Calculated properties

Calculations on C<sub>11</sub>H<sub>19</sub>Cl<sub>2</sub>FeN<sub>2</sub>PS [P-1, No. 2] with r2SCAN+rVV10 yield a minimum iron–chlorine bond distance d<sub>min</sub> of 2.23 Å and a minimum hydrogen–chlorine bond distance d<sub>min</sub> of 2.23 Å.
Calculations on HgCaF<sub>5</sub> [C2/c, No. 15] with r2SCAN yield a minimum mercury–fluorine bond distance d<sub>min</sub> of 2.03 Å and a minimum calcium–fluorine bond distance d<sub>min</sub> of 2.24 Å.
With r2SCAN, we obtain for CsRb3Cr2O8 [P-3m1] a minimum chromium–oxygen bond distance d<sub>min</sub> of 1.63 Å, a minimum rubidium–oxygen bond distance d<sub>min</sub> of 2.67 Å and a minimum cesium–oxygen bond distance d<sub>min</sub> of 2.96 Å.
Calculations on Zn<sub>5</sub>Ir<sub>2</sub>Sr [Immm, No. 71] with r2SCAN yield a minimum iridium–zinc bond distance d<sub>min</sub> of 2.42 Å and a minimum strontium–iridium bond distance d<sub>min</sub> of 3.31 Å.
Calculations on PuTh<sub>3</sub>Cs<sub>4</sub>S<sub>8</sub> [R-3m, No. 166] with r2SCAN+rVV10 yield a minimum thorium–sulfur bond distance d<sub>min</sub> of 2.83 Å, a minimum plutonium–sulfur bond distance d<sub>min</sub> of 2.87 Å and a minimum cesium–sulfur bond distance d<sub>min</sub> of 3.45 Å.
With r2SCAN, we obtain for AuCu<sub>4</sub>Dy [F-43m, No. 216] a nearest-neighbour Cu–Cu distance of 2.47 Å, a minimum copper–gold bond distance d<sub>min</sub> of 2.92 Å and a minimum dysprosium–copper bond distance d<sub>min</sub> of 2.92 Å.
With r2SCAN+U, we obtain for CoIn2NpO8 [C2/m] a minimum neptunium–oxygen bond distance d<sub>min</sub> of 1.87 Å, a minimum cobalt–oxygen bond distance d<sub>min</sub> of 1.88 Å and a minimum indium–oxygen bond distance d<sub>min</sub> of 2.11 Å.
With r2SCAN+rVV10, we obtain for RbLuMgS3 [Cmcm] a minimum magnesium–sulfur bond distance d<sub>min</sub> of 2.38 Å, a minimum lutetium–sulfur bond distance d<sub>min</sub> of 2.71 Å and a minimum rubidium–sulfur bond distance d<sub>min</sub> of 3.34 Å.
Calculations on NiTiGe<sub>2</sub> [P4/nmm, No. 129] with r2SCAN yield a minimum nickel–germanium bond distance d<sub>min</sub> of 2.37 Å, a nearest-neighbour Ge–Ge distance of 2.60 Å and a minimum titanium–germanium bond distance d<sub>min</sub> of 2.70 Å.
With r2SCAN, we obtain for Ru<sub>2</sub>GeAs [Pmc2<sub>1</sub>, No. 26] a minimum ruthenium–germanium bond distance d<sub>min</sub> of 2.47 Å and a minimum ruthenium–arsenic bond distance d<sub>min</sub> of 2.48 Å.
With r2SCAN, we obtain for InPd<sub>5</sub>Mn<sub>2</sub> [Pbam, No. 55] a minimum manganese–palladium bond distance d<sub>min</sub> of 2.68 Å and a minimum palladium–indium bond distance d<sub>min</sub> of 2.69 Å.
Calculations on K2AgAuS2 [C2/m] with r2SCAN+rVV10 yield a minimum gold–sulfur bond distance d<sub>min</sub> of 2.33 Å, a minimum silver–sulfur bond distance d<sub>min</sub> of 2.37 Å and a minimum potassium–sulfur bond distance d<sub>min</sub> of 3.22 Å.
Calculations on CrZn6 [Fm-3m] with r2SCAN yield a minimum chromium–zinc bond distance d<sub>min</sub> of 2.66 Å.
With r2SCAN, we obtain for Na2Cr3NbSe8 [P2/m] a minimum chromium–selenium bond distance d<sub>min</sub> of 2.52 Å, a minimum niobium–selenium bond distance d<sub>min</sub> of 2.59 Å and a minimum sodium–selenium bond distance d<sub>min</sub> of 2.96 Å.
With r2SCAN+U, we obtain for Rh<sub>4</sub>Cu<sub>3</sub>BaO<sub>12</sub> [Im-3, No. 204] a minimum copper–oxygen bond distance d<sub>min</sub> of 1.95 Å, a minimum rhodium–oxygen bond distance d<sub>min</sub> of 2.01 Å and a minimum barium–oxygen bond distance d<sub>min</sub> of 2.72 Å.
Calculations on UTlBr<sub>5</sub> [C2/c, No. 15] with r2SCAN+U yield a minimum uranium–bromine bond distance d<sub>min</sub> of 2.72 Å and a minimum thallium–bromine bond distance d<sub>min</sub> of 3.33 Å.